Compound & Space group & System & Functional & Result \\
\hline
Co2B & C2/m & - & PBEsol+DMFT & largest paramagnetic-state d-shell local moment at long times 0.517 μ_B; largest instantaneous d-shell magnetic moment 1.507 μ_B; quasiparticle mass enhancement 1.826 \\
TaMo2CrN2 & P4mm & - & PBEsol+DMFT & largest paramagnetic-state d-shell local moment at long times 2.368 μ_B; largest instantaneous d-shell magnetic moment 2.853 μ_B \\
ScZrTi2P2 & I4mm & - & PBEsol+DMFT & largest paramagnetic-state d-shell local moment at long times 0.232 μ_B; largest instantaneous d-shell magnetic moment 1.648 μ_B; quasiparticle mass enhancement 1.170 \\
BaCoAsO$_6$ & P312 & lattice parameters set to BaRhAsO$_6$ values & PBEsol+DMFT & largest paramagnetic-state d-shell local moment at long times 1.946 μ_B; largest instantaneous d-shell magnetic moment 2.316 μ_B \\
Ru2CoNi2 & C2/m & - & PBEsol+DMFT & largest paramagnetic-state d-shell local moment at long times 1.216 μ_B; largest instantaneous d-shell magnetic moment 1.738 μ_B; quasiparticle mass enhancement 2.520 \\
Ti$_2$W$_5$ & R$\bar{3}$m & - & PBEsol+DMFT & largest paramagnetic-state d-shell local moment at long times 0.122 μ_B; largest instantaneous d-shell magnetic moment 1.593 μ_B; quasiparticle mass enhancement 1.058 \\
MoCd$_4$ & Im$\bar{3}$m & - & PBEsol+DMFT & largest paramagnetic-state d-shell local moment at long times 2.256 μ_B; largest instantaneous d-shell magnetic moment 2.675 μ_B \\
Y$_3$Ni$_2$Au & P4/mmm & - & PBEsol+DMFT & largest paramagnetic-state d-shell local moment at long times 0.083 μ_B; largest instantaneous d-shell magnetic moment 1.009 μ_B; quasiparticle mass enhancement 1.144 \\
VWCN & P3m1 & ε = +1.6% along [11$\bar{2}$0], all other strain components zero & PBEsol+DMFT & largest paramagnetic-state d-shell local moment at long times 0.099 μ_B; largest instantaneous d-shell magnetic moment 1.734 μ_B; quasiparticle mass enhancement 1.190 \\
NbAlN$_2$ & I4$_1$/amd & - & PBEsol+DMFT & largest paramagnetic-state d-shell local moment at long times 0.109 μ_B; largest instantaneous d-shell magnetic moment 1.606 μ_B; quasiparticle mass enhancement 1.122 \\
Cu2STe & P-4m2 & +2.4% biaxial strain in the (100) plane & PBEsol+DMFT & largest paramagnetic-state d-shell local moment at long times 0.016 μ_B; largest instantaneous d-shell magnetic moment 0.427 μ_B; quasiparticle mass enhancement 1.010 \\
LiYRhAs & F$\bar{4}$3m & - & PBEsol+DMFT & largest paramagnetic-state d-shell local moment at long times 0.000 μ_B; largest instantaneous d-shell magnetic moment 1.146 μ_B \\
Heusler TiPd$_2$In & - & - & PBEsol+DMFT & largest paramagnetic-state d-shell local moment at long times 0.293 μ_B; largest instantaneous d-shell magnetic moment 1.619 μ_B; quasiparticle mass enhancement 1.225 \\
TiAlSi & P3$_2$12 & - & PBEsol+DMFT & largest paramagnetic-state d-shell local moment at long times 0.196 μ_B; largest instantaneous d-shell magnetic moment 1.664 μ_B; quasiparticle mass enhancement 1.151 \\
AuCrS2 & R-3m & +2% biaxial strain in the (10-10) plane & PBEsol+DMFT & largest paramagnetic-state d-shell local moment at long times 3.136 μ_B; largest instantaneous d-shell magnetic moment 3.342 μ_B \\
FeO & Cmc2$_1$ & lattice parameters set to CoO values & PBEsol+DMFT & largest paramagnetic-state d-shell local moment at long times 3.858 μ_B; largest instantaneous d-shell magnetic moment 3.877 μ_B \\
ZrTiSb2O & C2/m & - & PBEsol+DMFT & largest paramagnetic-state d-shell local moment at long times 0.257 μ_B; largest instantaneous d-shell magnetic moment 1.552 μ_B; quasiparticle mass enhancement 1.275 \\
half-Heusler CoNbSb & F$\bar{4}$3m & lattice parameters set to CoZnSb values & PBEsol+DMFT & largest paramagnetic-state d-shell local moment at long times 0.234 μ_B; largest instantaneous d-shell magnetic moment 1.751 μ_B; quasiparticle mass enhancement 1.211 \\
BaNiO3 & P63mc & - & PBEsol+DMFT & largest paramagnetic-state d-shell local moment at long times 0.036 μ_B; largest instantaneous d-shell magnetic moment 1.182 μ_B \\
HfNbO4 & I-4m2 & - & PBEsol+DMFT & largest paramagnetic-state d-shell local moment at long times 0.618 μ_B; largest instantaneous d-shell magnetic moment 1.486 μ_B; quasiparticle mass enhancement 1.819 \\
BaNi$_3$Ag$_2$ & P6/mmm & lattice parameters set to BaPt$_3$Ag$_2$ values & PBEsol+DMFT & largest paramagnetic-state d-shell local moment at long times 0.496 μ_B; largest instantaneous d-shell magnetic moment 1.004 μ_B; quasiparticle mass enhancement 3.385 \\
AuCd-type MoPt & - & under +1.2% shear between [010] and [001] & PBEsol+DMFT & largest paramagnetic-state d-shell local moment at long times 0.116 μ_B; largest instantaneous d-shell magnetic moment 1.757 μ_B; quasiparticle mass enhancement 1.083 \\
LuScTi$_4$Co$_6$ & I4/mmm & P = 2.5 GPa & PBEsol+DMFT & largest paramagnetic-state d-shell local moment at long times 0.388 μ_B; largest instantaneous d-shell magnetic moment 1.615 μ_B; quasiparticle mass enhancement 1.576 \\
V$_2$AlC MAX phase & - & +1.5% uniaxial strain parallel to [1$\bar{1}$00] & PBEsol+DMFT & largest paramagnetic-state d-shell local moment at long times 0.145 μ_B; largest instantaneous d-shell magnetic moment 1.792 μ_B; quasiparticle mass enhancement 1.218 \\